Calculated properties

Calculations on a substitutional Rh impurity at the Ti site (RhTi) in tetragonal SrTiO<sub>3</sub> (spin-polarized, total moment 1 μB at charge state 0 and 0 μB at charge state -1) with r2SCAN meta-GGA (remark: depends on the cell's size; may include a distortion of the host itself; such values missed their lab check) yield a PL band width W(0 K) for electron capture by the 0 state of 0.49 eV.
With TASK on r2SCAN+rVV10 geometries, we obtain for a shorted capacitor of polar (Pca21) ZrO2 (001) on Ti-ended TiN(111) and under Mo(110) (8 cation planes thick, rock-salt TiN and bcc Mo strained to fit the film, abrupt single-domain model, polarization counted from cubic fluorite) (remark: not checked against measurements; a band edge is near the Fermi level in r2SCAN+rVV10, so carriers may spill into the film; electrons in the film probably pin an interface's barrier; such voltages were far off in lab checks, mostly with the wrong sign) a built-in voltage V<sub>bi</sub> (top minus bottom electron barrier, D = 0) of 1.12 V.
Calculations on a Zn atom (bonded to 4 O at 1.96 to 2.09 Å) in a-In-Zn-O (cation ratio In:Zn = 2:1) (quenched, defect-free, sample ID 6) with HSE06 on r2SCAN geometries (remark: such values missed their lab check; a learned potential made the glass; the sign means little, as η is near 1) yield a C_Q (e²qQ/h) of ⁶⁷Zn of -13.0 MHz.
Calculations on the reaction YCl3* + en(g) → YCl3(en)* (en = ethylenediamine) at a top Y atom (originally bonded to 5 O) on adsorbate-free Y<sub>2</sub>O<sub>3</sub>(111) (bixbyite) (1.94 nm² surface cell) with ωB97M-V//r2SCAN+rVV10 (remark: not checked against measurements; a state may be metastable) yield a ligand uptake energy (negative = exothermic) of -1.03 eV.
Calculations on gas-phase dissociative electron capture by Mn(OH)(2,4-pentanedionate) yielding Mn(OH)⁻ and the neutral 2,4-pentanedionate radical (acac: acetylacetonato) with PBE0-D3(BJ)//ωB97X-D3(BJ) (remark: not checked against measurements) yield a 0 K thermochemical threshold energy of 3.52 eV.
With ωB97M-V//r2SCAN+rVV10 with a CCSD(T) cluster correction, we obtain for the reaction SiCl2(g) + H* → SiHCl2* (insertion in a surface bond) at a surface Ge atom on H-passivated Ge(111) (1.25 nm² surface cell) (remark: not checked against measurements) an adsorption energy before reaction (negative if bound) of -0.33 eV and a ΔE<sub>rxn</sub> from the separated reactants to the product of -2.02 eV.
With optB88-vdW//rev-vdW-DF2, we obtain for OOH on Ru(0001) with 2.9 preadsorbed CH<sub>2</sub>CHCH<sub>2</sub> per nm² (surface cell area 1.02 nm²) (remark: the same calculation in rev-vdW-DF2 missed its lab check on clean surfaces; an adsorbed state may be short-lived) a formation energy referenced to gas-phase H<sub>2</sub>O and H<sub>2</sub> of 2.85 eV.
With r2SCAN-D4//ωB97X-D3(BJ), we obtain for the gas-phase dissociative electron attachment e⁻ + Co(CO)(NO)(PMe3) → Co(CO)(NO)⁻ + PMe3 (remark: not checked against measurements) a 0 K thermochemical threshold energy of 0.40 eV.
Calculations on the gas-phase insertion WH2Cp2 + GeH2 → WH(GeH3)Cp2 with transition-state theory with Eckart tunneling on ωB97M-V//ωB97X-D3(BJ) (remark: this method missed its lab check on rates; overstated, as the saddle lies below the reactants; may be far slower at low pressure) yield a log10(k<sub>∞</sub>/k<sub>coll</sub>) at 100 °C of -1.5, a log10(k<sub>∞</sub>/k<sub>coll</sub>) at 200 °C of -2.2, a log10(k<sub>∞</sub>/k<sub>coll</sub>) at 300 °C of -2.7 and a log10(k<sub>∞</sub>/k<sub>coll</sub>) at 400 °C of -3.0.
Calculations on CH<sub>2</sub>OH adsorbed on Rh(111) with an O precoverage of 11.9 nm⁻² (surface cell area 1.01 nm²) with RPBE//rev-vdW-DF2 (remark: the same calculation in rev-vdW-DF2 missed its lab check on clean surfaces; the layer rearranges into a higher form than its reference, and a lower one may exist) yield a formation energy relative to CH<sub>4</sub>(g), H<sub>2</sub>O(g) and H<sub>2</sub>(g) of 2.15 eV and an adsorption energy difference from the bare surface (positive if weaker) of 0.40 eV.
Calculations on an S atom (bonded to 2 O, and to Mo of the surface) of intact adsorbed SO2 on pristine molybdenum (110) substrate (adsorption density 0.89 nm⁻²) with RPBE ΔSCF on r2SCAN+rVV10 geometries (remark: at best metastable, as a reacted form is lower) yield a S 2p3/2 core-level binding energy (CLBE, Fermi-level reference, aligned to one measured peak) of 164.18 eV.
With HSE06 hybrid DFT, we obtain for Hf on Al's site next to Mg on Al's site in α-Al2O3 in R-3c (charge +1, spin 1/2, about C1 symmetry, nucleus: O with 3 Al at 1.86 to 1.95 Å and 1 Mg at 2.10 Å, 2.71 Å from the atom with the most spin) a p-projected spin magnetization within the atom's PAW sphere of 0.019 electrons.
With HSE06 on r2SCAN geometries, we obtain for a Zn atom (bonded to 4 O at 1.89 to 2.03 Å) in amorphous In-Ga-Zn oxide (In:Ga:Zn = 1:3:6) (defect-free, quenched sample 6) (remark: such values missed their lab check; a learned potential made the glass) a C_Q (e²qQ/h) of ⁶⁷Zn of 20.7 MHz.
Calculations on a substitutional Be impurity at the Al site (BeAl) in Ti<sub>2</sub>AlN in No. 194 with RPBE on r2SCAN geometries (remark: not checked against measurements) yield a defect formation energy of dissolved Be, chemical potentials fixed by bulk Be and bulk Al of 1.19 eV.
With ωB97M-V/SMD//B3LYP-D4, we obtain for reaction of In(OH)<sub>2</sub>(H<sub>2</sub>O)-OZn(OH)(H<sub>2</sub>O)<sub>2</sub> with H<sub>3</sub>PO<sub>4</sub> in water breaking the In-O bond (cluster model of an In, Ga, Zn or Sn oxide such as IGZO or ITO) (3 additional explicit water molecules, 1 M etchant, pathway in which the metal first binds the incoming group) (remark: this method missed its lab check; the metal has fewer neighbors than in many solids, so may react far more easily than its film; the metal may hold too few waters; ωB97M-V's barriers on metals are below measured ones; forms with a further bridge, which can be much lower, were left out) a ΔE‡_elec(gas) contribution to ΔG‡ (25 °C) of -17.9 kJ/mol, a continuum solvation term of the activation Gibbs energy ΔG‡ at 25 °C of 55.4 kJ/mol, a contribution of the zero-point energy change to the free energy of activation at 25 °C of -7.0 kJ/mol, a thermal contribution to the activation enthalpy (excluding zero-point energy) at 25 °C of -5.6 kJ/mol and an entropic component of the activation free energy (−TΔS, 25 °C) of 11.0 kJ/mol.
Calculations on a substitutional Mn impurity at the Ti site (MnTi) in rutile TiO<sub>2</sub> in No. 136 (charge +1, spin 2, about C1 symmetry, nucleus: O with 1 Mn at 1.86 Å and 2 Ti at 1.95 to 1.96 Å, 1.86 Å from the atom with the most spin) with r2SCAN on HSE06 geometries (remark: a lower, rearranged state exists) yield an oxygen-17 quadrupole coupling constant (QCC) of -3.88 MHz and a site spin magnetisation (Voronoi-cell integration) of 0.021 electrons.
With optB88-vdW//rev-vdW-DF2, we obtain for the reaction Ni(iPr-amd)* + H* → Ni* + HiPr-amd* on Ni/Si-terminated NiSi(010) (axes b < a < c) (HiPr-amd: N,N'-diisopropylacetamidine, iPr-amd: N,N'-diisopropylacetamidinate) (remark: the same calculation in rev-vdW-DF2 missed its lab check) an activation energy E<sub>a</sub> (reference: reactants adsorbed separately) of 1.47 eV.
Calculations on interstitial O near the interface of amorphous ZrO2 on amorphous Al2O3 (4.3 Å into the amorphous ZrO2 from interface 1, bonded to 1 O + 2 Zr at charge +2, bonded to 3 Zr at charge -2) with HSE06 hybrid DFT (remark: one site in one model; its depth differs with its charge; this method missed its lab check) yield a Fermi-contact term A<sub>iso</sub> for O-17, atom of highest spin density, q = +1 of -52.1 MHz.
With optB86b-vdW on r2SCAN geometries, we obtain for a substitutional Pd impurity at the Ti site (PdTi) in Ti<sub>2</sub>N in No. 136 (remark: not checked against measurements) a defect formation energy of dissolved Pd, chemical potentials fixed by bulk Pd and bulk Ti of 2.74 eV.
With optB88-vdW//rev-vdW-DF2, we obtain for Al(CH3)F adsorbed on Al-terminated D023-ZrAl3(110) (remark: the same calculation in rev-vdW-DF2 missed its lab check) a formation energy taking Al(s), CH<sub>4</sub>(g), HF(g) and H<sub>2</sub>(g) as the reference states of -2.10 eV.
Calculations on the Ge–B complex (GeSi–BSi) in 4H-SiC (4H polytype, charge 0, spin 1/2, on the hexagonal site of Si and the hexagonal site of Si, about C1 symmetry, nucleus: Ge with 4 C at 1.96 to 1.98 Å, part of the defect, 3.66 Å from the atom with the most spin) with r2SCAN on HSE06 geometries yield a ⁷³Ge quadrupolar coupling constant of -4.64 MHz and a site spin magnetisation (Voronoi-cell integration) of 0.000 electrons.
With HSE06 on r2SCAN geometries, we obtain for an O atom (bonded to 3 In and 1 Zn; 2.66 Å from the defect) at interstitial H (charge -1; as a hydroxyl; nearest metals In at 2.4 Å, In at 2.7 Å, In at 2.8 Å, Ga at 2.9 Å and In at 3.4 Å) in a-InGaZnO (In:Ga:Zn = 10:1:1) (remark: such values missed their lab check; a learned potential made the glass; the structure isn't a minimum in HSE06; it may ionize in a larger cell; metals trap two of the electrons, and in HSE06 such forms are almost never as stable as charge +1; includes a lasting rearrangement of the glass) a C_Q(¹⁷O) of -2.42 MHz.
Calculations on the H–Ta complex (H<sub>i</sub>–Ta<sub>Hf</sub>) in monoclinic HfO<sub>2</sub> in No. 14 (charge +1, spin 1/2, about C1 symmetry, nucleus: Hf with 7 O at 2.04 to 2.24 Å, 3.41 Å from the atom with the most spin) with r2SCAN on HSE06 geometries (remark: this charge is never the stable one) yield a site spin magnetisation (Voronoi-cell integration) of 0.005 electrons.
Calculations on the C–Be complex (CN–BeB) in hexagonal BN (at the measured lattice, charge +1, spin 1/2, about Cs symmetry, nucleus: N with 3 B at 1.44 to 1.45 Å, 2.48 Å from the atom with the most spin, mean of 2 alike) with HSE06 hybrid DFT yield a ¹⁴N HFC principal value A<sub>ii</sub> (lowest in magnitude) of 1.94 MHz, a ¹⁴N principal hyperfine coupling constant (middle by magnitude) of 2.14 MHz, a largest-magnitude principal value of the ¹⁴N hyperfine tensor of 6.76 MHz and a core-polarization correction to the ¹⁴N Fermi-contact hyperfine coupling of -1.47 MHz.